Simulation summary

r2SCAN meta-GGA run on La3Cu4Al2 in C2/m finished: bare Drude plasma energy = 3.24 eV, smallest principal value of unscreened ħω_p = 2.75 eV, lowest bulk plasmon energy = 12.27 eV, plasmonic quality factor −ε_1/ε_2 at 633 nm = 0.58, solar-weighted absorptance of an optically thick sample = 36 %, T_vis of a 10 nm film = 30 %
r2SCAN meta-GGA run on Sc3Rh2Ga in P4/mmm finished: bare Drude plasma energy = 4.27 eV, smallest principal value of unscreened ħω_p = 3.87 eV, lowest bulk plasmon energy = 12.97 eV, plasmonic quality factor −ε_1/ε_2 at 633 nm = 0.21, solar-weighted absorptance of an optically thick sample = 44 %, T_vis of a 10 nm film = 34 %
r2SCAN meta-GGA run on Ti4AuC2P in #187 finished: bare Drude plasma energy = 3.38 eV, smallest principal value of unscreened ħω_p = 1.81 eV, lowest bulk plasmon energy = 15.36 eV, solar-weighted absorptance of an optically thick sample = 46 %, T_vis of a 10 nm film = 31 %, width of the hyperbolic region = 0.00 eV
r2SCAN meta-GGA run on SrSi in Pnma finished: bare Drude plasma energy = 1.95 eV, smallest principal value of unscreened ħω_p = 1.42 eV, lowest bulk plasmon energy = 11.86 eV, interband absorption edge = 0.34 eV, solar-weighted absorptance of an optically thick sample = 63 %, T_vis of a 10 nm film = 33 %
r2SCAN+rVV10 run on barium magnesium bismuth antimonide BaMgBiSb in #139 finished: bare Drude plasma energy = 3.24 eV, smallest principal value of unscreened ħω_p = 0.17 eV, lowest bulk plasmon energy = 1.67 eV, width of the transparent window on the high-energy side of the plasmon = 0.00 eV, solar-weighted absorptance of an optically thick sample = 56 %, T_vis of a 10 nm film = 57 %
r2SCAN meta-GGA run on intermetallic CaAuAl in #62 finished: bare Drude plasma energy = 4.03 eV, smallest principal value of unscreened ħω_p = 3.45 eV, lowest bulk plasmon energy = 12.63 eV, plasmonic quality factor −ε_1/ε_2 at 633 nm = 0.30, solar-weighted absorptance of an optically thick sample = 37 %, T_vis of a 10 nm film = 31 %
r2SCAN meta-GGA run on intermetallic MgPtAl5 in #123 finished: bare Drude plasma energy = 6.23 eV, smallest principal value of unscreened ħω_p = 5.89 eV, lowest bulk plasmon energy = 16.03 eV, plasmonic quality factor −ε_1/ε_2 at 633 nm = 0.59, solar-weighted absorptance of an optically thick sample = 27 %, T_vis of a 10 nm film = 14 %
r2SCAN meta-GGA run on intermetallic Sr3Ga4Sn4 in #71 finished: bare Drude plasma energy = 4.03 eV, smallest principal value of unscreened ħω_p = 1.27 eV, lowest bulk plasmon energy = 11.92 eV, solar-weighted absorptance of an optically thick sample = 43 %, T_vis of a 10 nm film = 21 %, width of the hyperbolic region = 0.00 eV
r2SCAN meta-GGA run on tungsten rhodium phosphide WRhP2 in #194 finished: bare Drude plasma energy = 4.35 eV, smallest principal value of unscreened ħω_p = 3.98 eV, lowest bulk plasmon energy = 22.38 eV, interband absorption edge = 0.72 eV, solar-weighted absorptance of an optically thick sample = 50 %, T_vis of a 10 nm film = 23 %
r2SCAN meta-GGA run on Sr2Ag2Zn3 in C2/m finished: bare Drude plasma energy = 4.61 eV, smallest principal value of unscreened ħω_p = 2.92 eV, lowest bulk plasmon energy = 8.74 eV, plasmonic quality factor −ε_1/ε_2 at 633 nm = 1.2, solar-weighted absorptance of an optically thick sample = 29 %, T_vis of a 10 nm film = 42 %
r2SCAN meta-GGA run on YBe13 in Fm-3c finished: bare Drude plasma energy = 4.21 eV, lowest bulk plasmon energy = 17.53 eV, solar-weighted absorptance of an optically thick sample = 46 %, T_vis of a 10 nm film = 28 %, mean imaginary dielectric constant ε₂ due to interband transitions at wavelengths of 800 to 2500 nm = 18
r2SCAN meta-GGA run on Sc6As2PTe3 in #12 finished: bare Drude plasma energy = 2.98 eV, smallest principal value of unscreened ħω_p = 1.95 eV, lowest bulk plasmon energy = 17.08 eV, solar-weighted absorptance of an optically thick sample = 61 %, T_vis of a 10 nm film = 45 %, width of the hyperbolic region = 0.38 eV
r2SCAN meta-GGA run on magnesium platinum copper silicide Mg2Pt3CuSi4 in #115 finished: bare Drude plasma energy = 5.70 eV, smallest principal value of unscreened ħω_p = 5.47 eV, lowest bulk plasmon energy = 18.81 eV, plasmonic quality factor −ε_1/ε_2 at 633 nm = 0.98, solar-weighted absorptance of an optically thick sample = 31 %, T_vis of a 10 nm film = 39 %
r2SCAN meta-GGA run on intermetallic LaInAl in #71 finished: bare Drude plasma energy = 3.52 eV, smallest principal value of unscreened ħω_p = 2.87 eV, lowest bulk plasmon energy = 12.06 eV, solar-weighted absorptance of an optically thick sample = 50 %, T_vis of a 10 nm film = 30 %, width of the hyperbolic region = 0.00 eV
r2SCAN meta-GGA run on intermetallic TaW in #65 finished: bare Drude plasma energy = 7.77 eV, smallest principal value of unscreened ħω_p = 7.70 eV, plasmonic quality factor −ε_1/ε_2 at 633 nm = 0.06, solar-weighted absorptance of an optically thick sample = 35 %, T_vis of a 10 nm film = 20 %, mean imaginary dielectric constant ε₂ due to interband transitions at wavelengths of 800 to 2500 nm = 20
r2SCAN meta-GGA run on AuBe5-type ZrCu5 finished: bare Drude plasma energy = 4.07 eV, lowest bulk plasmon energy = 9.99 eV, plasmonic quality factor −ε_1/ε_2 at 633 nm = 0.16, solar-weighted absorptance of an optically thick sample = 38 %, T_vis of a 10 nm film = 22 %, mean imaginary dielectric constant ε₂ due to interband transitions at wavelengths of 800 to 2500 nm = 47
r2SCAN+rVV10 run on HgH2F3 in #11 finished: bare Drude plasma energy = 2.57 eV, smallest principal value of unscreened ħω_p = 0.07 eV, lowest bulk plasmon energy = 2.81 eV, interband absorption edge = 8.01 eV, width of the transparent window on the high-energy side of the plasmon = 5.20 eV, solar-weighted absorptance of an optically thick sample = 66 %
r2SCAN meta-GGA run on MgRuSi in Pnma finished: bare Drude plasma energy = 3.08 eV, smallest principal value of unscreened ħω_p = 2.97 eV, lowest bulk plasmon energy = 19.19 eV, plasmonic quality factor −ε_1/ε_2 at 633 nm = 0.21, solar-weighted absorptance of an optically thick sample = 45 %, T_vis of a 10 nm film = 30 %
r2SCAN meta-GGA run on Sc2ZrZnC in P4/mmm finished: bare Drude plasma energy = 1.96 eV, smallest principal value of unscreened ħω_p = 1.87 eV, lowest bulk plasmon energy = 15.28 eV, solar-weighted absorptance of an optically thick sample = 53 %, T_vis of a 10 nm film = 24 %, width of the hyperbolic region = 0.00 eV
r2SCAN meta-GGA run on intermetallic CrMnZn in #44 finished: bare Drude plasma energy = 3.52 eV, smallest principal value of unscreened ħω_p = 1.16 eV, lowest bulk plasmon energy = 13.51 eV, interband absorption edge = 0.68 eV, solar-weighted absorptance of an optically thick sample = 51 %, T_vis of a 10 nm film = 23 %
r2SCAN meta-GGA run on calcium ruthenium aluminum boride CaRu2Al2B in #123 finished: bare Drude plasma energy = 4.06 eV, lowest bulk plasmon energy = 16.56 eV, solar-weighted absorptance of an optically thick sample = 53 %, T_vis of a 10 nm film = 43 %, width of the hyperbolic region = 0.00 eV, mean imaginary dielectric constant ε₂ due to interband transitions at wavelengths of 800 to 2500 nm = 19
r2SCAN meta-GGA run on intermetallic Mg2PdIn in #194 finished: bare Drude plasma energy = 6.24 eV, smallest principal value of unscreened ħω_p = 4.84 eV, lowest bulk plasmon energy = 12.58 eV, plasmonic quality factor −ε_1/ε_2 at 633 nm = 0.35, solar-weighted absorptance of an optically thick sample = 34 %, T_vis of a 10 nm film = 25 %
r2SCAN meta-GGA run on Ti2CBi in #166 finished: bare Drude plasma energy = 5.30 eV, smallest principal value of unscreened ħω_p = 3.05 eV, lowest bulk plasmon energy = 15.65 eV, plasmonic quality factor −ε_1/ε_2 at 633 nm = 0.23, solar-weighted absorptance of an optically thick sample = 40 %, T_vis of a 10 nm film = 27 %
r2SCAN meta-GGA run on Y2Cu2Au in C2/m finished: bare Drude plasma energy = 3.64 eV, smallest principal value of unscreened ħω_p = 2.66 eV, lowest bulk plasmon energy = 12.36 eV, plasmonic quality factor −ε_1/ε_2 at 633 nm = 0.82, solar-weighted absorptance of an optically thick sample = 35 %, T_vis of a 10 nm film = 39 %
r2SCAN meta-GGA run on intermetallic Li4CaIn8 in #139 finished: bare Drude plasma energy = 4.93 eV, smallest principal value of unscreened ħω_p = 4.28 eV, lowest bulk plasmon energy = 11.32 eV, plasmonic quality factor −ε_1/ε_2 at 633 nm = 0.71, solar-weighted absorptance of an optically thick sample = 25 %, T_vis of a 10 nm film = 18 %
r2SCAN meta-GGA run on BaCaZn3 in Cmcm finished: bare Drude plasma energy = 4.00 eV, smallest principal value of unscreened ħω_p = 3.36 eV, lowest bulk plasmon energy = 9.59 eV, plasmonic quality factor −ε_1/ε_2 at 633 nm = 1.6, solar-weighted absorptance of an optically thick sample = 29 %, T_vis of a 10 nm film = 47 %
r2SCAN meta-GGA run on Sc2AlGe in P21/m finished: bare Drude plasma energy = 3.21 eV, smallest principal value of unscreened ħω_p = 1.93 eV, lowest bulk plasmon energy = 15.05 eV, solar-weighted absorptance of an optically thick sample = 51 %, T_vis of a 10 nm film = 29 %, width of the hyperbolic region = 0.00 eV
r2SCAN meta-GGA run on Sc5CoAl4 in P4/mmm finished: bare Drude plasma energy = 3.15 eV, smallest principal value of unscreened ħω_p = 2.35 eV, lowest bulk plasmon energy = 14.45 eV, solar-weighted absorptance of an optically thick sample = 46 %, T_vis of a 10 nm film = 19 %, width of the hyperbolic region = 0.00 eV
r2SCAN meta-GGA run on CaLa2Rh in R-3m finished: bare Drude plasma energy = 3.04 eV, smallest principal value of unscreened ħω_p = 2.75 eV, lowest bulk plasmon energy = 9.94 eV, plasmonic quality factor −ε_1/ε_2 at 633 nm = 0.20, solar-weighted absorptance of an optically thick sample = 44 %, T_vis of a 10 nm film = 40 %
r2SCAN meta-GGA run on Sc2Pt2Au in P4/mbm finished: bare Drude plasma energy = 4.49 eV, smallest principal value of unscreened ħω_p = 4.09 eV, lowest bulk plasmon energy = 11.39 eV, plasmonic quality factor −ε_1/ε_2 at 633 nm = 0.29, solar-weighted absorptance of an optically thick sample = 40 %, T_vis of a 10 nm film = 31 %
r2SCAN meta-GGA run on intermetallic Ca4ZnAl3 in #25 finished: bare Drude plasma energy = 3.69 eV, smallest principal value of unscreened ħω_p = 1.65 eV, lowest bulk plasmon energy = 11.52 eV, plasmonic quality factor −ε_1/ε_2 at 633 nm = 0.68, solar-weighted absorptance of an optically thick sample = 36 %, T_vis of a 10 nm film = 36 %
r2SCAN meta-GGA run on dysprosium gold antimonide Dy5Au2Sb in #140 finished: bare Drude plasma energy = 2.30 eV, smallest principal value of unscreened ħω_p = 2.12 eV, lowest bulk plasmon energy = 13.52 eV, plasmonic quality factor −ε_1/ε_2 at 633 nm = 0.26, solar-weighted absorptance of an optically thick sample = 46 %, T_vis of a 10 nm film = 38 %